Simulation summary

Ru(0001) (clean surface), reaction Hf(NEtMe)4 → Hf(NEtMe)3* + NEtMe* (Hf(NEtMe)4 = tetrakis(ethylmethylamido)hafnium) at a full inhibitor layer of (dimethylamino)trimethylsilane (bound by SiMe3(NMe2) → SiC5H14N* + ½ H2; 1.9 per nm²), 1.57 nm² surface unit cell
functional: rev-vdW-DF2//r2SCAN+rVV10
remark: not checked against measurements; from a constrained structure, not a true saddle; the inhibitors move aside, over an unknown barrier
transition-state energy referenced to the reactants at infinite separation: 2.03 eV
barrier height measured from the adsorbed state: 2.63 eV
inhibitor-induced shift in transition-state energy (inhibited minus uninhibited surface, each at its best site): 4.35 eV

amorphous Si₃N₄ surface with 4.3 NH₂ nm⁻² and 4.3 NH nm⁻², reaction Mo(CO)6 → MoC6O6(NH2)* (in which the surface's Si-N bond parts, with what it took from the surface in brackets) at a full inhibitor layer of butanoic acid (bound by nPrCOOH + NH2* → C4H7O2* + NH3; 4.3 per nm²), 1.16 nm² surface unit cell
functional: optB88-vdW//r2SCAN+rVV10
remark: not checked against measurements; an unconfirmed saddle; its edge-sharing tetrahedra may be unusually reactive; one patch of a glass that a learned potential made; the slab has a lower form
transition-state energy referenced to the reactants at infinite separation: 1.77 eV
barrier height measured from the adsorbed state: 2.43 eV
inhibitor-induced shift in transition-state energy (inhibited minus uninhibited surface, each at its best site): 0.86 eV

amorphous SiO₂ surface with an OH density of 4.1 nm⁻², reaction O-H* + Ru(C6H6)(chd) → O-Ru(C6H6)(chd·H)* (Ru(C6H6)(chd) = (benzene)(1,3-cyclohexadiene)ruthenium) at a full inhibitor layer of bis(dimethylamino)dimethylsilane (bound by SiMe2(NMe2)2 + H* → SiC4H12N* + C2H7N; 2.1 per nm²), less one molecule per cell,, 1.45 nm² surface unit cell
functional: rev-vdW-DF2//r2SCAN+rVV10
remark: not checked against measurements; from a constrained structure, not a true saddle; one patch of a glass that a learned potential made; the reference layer relaxed to a lower form; the slab has a lower form
transition-state energy referenced to the reactants at infinite separation: 1.27 eV
barrier height measured from the adsorbed state: 1.99 eV
inhibitor-induced shift in transition-state energy (inhibited minus uninhibited surface, each at its best site): 1.50 eV

W(110) (clean surface), reaction Zr(NMe2)4 → C8H23N4Zr* + H* (by C-H scission; Zr(NMe2)4 = tetrakis(dimethylamido)zirconium) at a full inhibitor layer of acetylacetone (enol) (bound by Hacac → C5H7O2* + ½ H2; 2.7 per nm²), 1.48 nm² surface unit cell
functional: rev-vdW-DF2//r2SCAN+rVV10
remark: not checked against measurements; an unconfirmed saddle
transition-state energy referenced to the reactants at infinite separation: 1.35 eV
barrier height measured from the adsorbed state: 2.00 eV
inhibitor-induced shift in transition-state energy (inhibited minus uninhibited surface, each at its best site): 4.56 eV

amorphous Al2O3 with 7.2 OH per nm², reaction O-H* + MoO2Cl2 → O-MoO2Cl* + HCl at a full inhibitor layer of butyltrihydroxysilane (bound by Si(nBu)(OH)3 + OH* → SiC4H11O3* + H2O; 3.6 per nm²), less one molecule per cell,, 1.11 nm² cell
functional: HSE06-D3(BJ)//r2SCAN+rVV10
remark: not checked against measurements; an unconfirmed saddle; one patch of a glass that a learned potential made; the slab has a lower form
transition-state energy referenced to the reactants at infinite separation: -0.95 eV
barrier height measured from the adsorbed state: 0.12 eV

amorphous HfO₂ surface with an OH density of 6.7 nm⁻², reaction O-H* + Hf(NMe2)4 → O-Hf(NMe2)3* + HNMe2 (Hf(NMe2)4 = tetrakis(dimethylamido)hafnium) at a full inhibitor layer of hexanethiol (bound by HexSH + OH* → C6H13S* + H2O; 4.2 per nm²), 1.19 nm² surface unit cell
functional: HSE06-D3(BJ)//r2SCAN+rVV10
remark: not checked against measurements; a higher saddle may lie on the way; one patch of a glass that a learned potential made; the top may be a constrained point on the way into the layer
transition-state energy referenced to the reactants at infinite separation: 1.96 eV
inhibitor-induced shift in transition-state energy (inhibited minus uninhibited surface, each at its best site): 4.02 eV

bare Mo(110), reaction HfCpCl3 → C5H4Cl3Hf* + H* (by C-H scission; HfCpCl3 = trichloro(cyclopentadienyl)hafnium), 1.12 nm² cell
functional: rev-vdW-DF2//r2SCAN+rVV10
remark: r2SCAN+rVV10 missed its lab check on barriers; a lower path may exist; other bonds change too
transition-state energy referenced to the reactants at infinite separation: -2.48 eV

Cu(111) (clean surface), reaction Ru(tmm)(CO)3 → Ru(tmm)(CO)2* + CO* (Ru(tmm)(CO)3 = tricarbonyl(trimethylenemethane)ruthenium) at a full inhibitor layer of CF3COOH (bound by CF3COOH → C2O2F3* + ½ H2; 6.1 per nm²), less one molecule per cell,, 1.48 nm² surface unit cell
functional: rev-vdW-DF2//r2SCAN+rVV10
remark: not checked against measurements; a surface atom is drawn up, over an unknown barrier; an unconfirmed saddle; the inhibitors move aside, over an unknown barrier
transition-state energy referenced to the reactants at infinite separation: 1.70 eV
barrier height measured from the adsorbed state: 2.23 eV
inhibitor-induced shift in transition-state energy (inhibited minus uninhibited surface, each at its best site): 1.76 eV

Cu₂O(100) with 5.6 bridging OH/nm² (model of native copper oxide), reaction Ru(tmm)(CO)3 → Ru(tmm)(CO)2* + CO (Ru(tmm)(CO)3 = tricarbonyl(trimethylenemethane)ruthenium) at a full inhibitor layer of acetic acid (bound by AcOH + OH* → C2H3O2* + H2O; 5.6 per nm²), less one molecule per cell,, 1.43 nm² surface unit cell
functional: r2SCAN+rVV10
remark: not checked against measurements
transition-state energy referenced to the reactants at infinite separation: 1.48 eV
barrier height measured from the adsorbed state: 2.18 eV
inhibitor-induced shift in transition-state energy (inhibited minus uninhibited surface, each at its best site): 1.01 eV
energy of the adsorbed products relative to the separated reactants: 1.07 eV
energy of the separated products relative to the separated reactants: 1.27 eV